Calculated properties

Compound	Space group	System	Theory	Remark	Result
α-quartz SiO2	P3221	C on O's site next to interstitial Cu, net spin 1 μB at charge -2 and 0 μB at charge -3, in a metastable form at charge -3	HISS	one charge is never the lowest (negative U); an unsure charge correction; this method missed its lab check	(2-/3-) CTL above the VBM 7.99 eV; (2-/3-) CTL below the CBM 0.99 eV
amorphous In-Ga-Zn oxide (In:Ga:Zn = 1:2:1)	-	Zn atom (bonded to 4 O at 1.92 to 1.99 Å), defect-free, quenched sample 5	HSE06 on r²SCAN geometries	such values missed their lab check; a learned potential made the glass	C_Q (e²qQ/h) of ⁶⁷Zn 17.4 MHz
gas-phase ion-pair formation e⁻ + SbCl2(NEt2) → SbCl2⁻ + NEt2⁺ (rearranged) + e⁻	-	-	CCSD(T)//ωB97X-D3(BJ)	not checked against measurements; a ground state's spin is unsure	0 K thermochemical threshold energy 5.70 eV
amorphous mixed oxide of indium, gallium and zinc in the atomic proportions 3:1:2	-	O atom (bonded to 4 Zn; 2.60 Å from the defect) at an O vacancy with one H 4.0 Å away (charge -1; as H on metal; the missing O was bonded to 2 In and 2 Zn; the metals nearest to the vacant site are In at 1.3 Å, In at 1.7 Å, In at 2.8 Å, Zn at 3.8 Å and Ga at 3.8 Å)	HSE06 on r²SCAN geometries	such values missed their lab check; a learned potential made the glass; metals trap two of the electrons, and in HSE06 such forms are almost never as stable as charge +1	¹⁷O quadrupole coupling C_Q (eQV_zz/h) 1.14 MHz
rhombohedral ZnInGaO4	R3m, no. 160	vanadium on the In site, ordered model, charge +1, 1 unpaired electron, no free-carrier scattering, averaged over directions	r²SCAN + T-matrix and Boltzmann transport	this method missed its lab check on dopants that give free carriers; the defect's scattering is probably a little low; leaves out scattering by the defect's spin or reorientation; the change in the bonds probably reaches beyond the atoms calculated; the real, disordered material conducts heat much less well	number density of defects degrading the 300 K lattice thermal conductivity by 10% 5.2e+19 cm^-3
amorphous Ga2O3	-	O atom (bonded to 3 Ga; 3.76 Å from the defect) (the lower in coupling of 2 such) at interstitial H (charge -1; as a hydroxyl; nearest metals Ga at 2.3 Å, Ga at 2.3 Å, Ga at 2.4 Å, Ga at 2.5 Å and Ga at 2.9 Å)	LAK on r²SCAN geometries	such values missed their lab check; a learned potential made the glass; metals trap two of the electrons; includes a lasting rearrangement of the glass	¹⁷O quadrupole coupling C_Q (eQV_zz/h) 3.90 MHz
BH2 coadsorbed with acac on Rh(211) (acac preadsorbed at 1.7 nm⁻²)	-	1.78 nm² cell, acac: acetylacetonate	optB88-vdW//rev-vdW-DF2	the same calculation in rev-vdW-DF2 missed its lab check on clean surfaces; an adsorbed state may be short-lived	reaction energy of formation from gaseous BH3 and gaseous H2 -2.29 eV
hexagonal SiC	P6_3mc, no. 186	C PKA, 4H polytype, on one of the polytype's inequivalent sites, bonded to 4 Si, 192-atom cell at 0 K, kicked along [0.45 0.55 -1 0.12], 26° from pointing at a bonded neighbour, on a line that passes 0.8 Å from the C atom 3.0 Å ahead, one trajectory after a recoil of 51.4 eV	r²SCAN molecular dynamics	-	primary knock-on atom (PKA) kinetic energy E_k at a simulation time of 271.04 fs 0.23 eV
baddeleyite-type HfO2	-	Sn–La defect pair (Sn_Hf–La_Hf), in its lowest form at each charge	DFT-r2SCAN	not checked against measurements	acceptor ionization energy (0/-) 0.40 eV; dε(0/-1)/dP, referenced to the VBM 7 meV/GPa; ∂(E_CBM − ε(0/-1))/∂P -2 meV/GPa
half-cell reaction [TeO2F2(OH)2]²⁻(aq) + 2 H⁺(aq) + 2 e⁻ ⇌ [TeO2F2]²⁻(aq) + 2 H2O in water	-	-	ωB97M-V/SMD//B3LYP-D4 with 12 explicit outer waters plus a DLPNO-CCSD(T) correction found without them	the method's mean absolute error on like measurements is 0.08 V	standard redox potential (vs. SHE) 1.08 V
Br-covered Si(001)-2×1	-	neutral In atom on Si's site, 2.36 nm² cell	RPBE//r²SCAN+rVV10	r2SCAN+rVV10 missed its lab check	E_seg, 9th → 1st (outermost) layer (negative if favorable) -0.79 eV; energy of the atom in the second layer relative to the ninth layer -0.22 eV; segregation energy from the ninth to the third atomic layer (between the dimer rows), negative if favourable -0.34 eV; segregation energy from the ninth to the third atomic layer (under a dimer row), negative if favourable 0.03 eV; E_seg, 9th → 4th layer, between dimer rows (negative if favorable) -0.29 eV; energy of the atom in the fourth layer under a dimer row relative to the ninth layer 0.12 eV
*(CH3)3CNH2 → *CH3C(CH2)(CH3)NH2 + *H on Mo(110) predosed with bromine to 5.3 atoms nm⁻²	-	1.12 nm² cell	harmonic transition-state theory on r²SCAN+rVV10//rev-vdW-DF2	the same calculation in rev-vdW-DF2 missed its lab check on clean surfaces' barriers; the layer rearranges into a higher form than its reference, and a lower one may exist; any barrier to entering the layer is left out; may be too fast, as any rise to the separated fragments isn't counted	decadic logarithm of the reactive sticking coefficient at 300 °C in the absence of blocking by the layer -2.1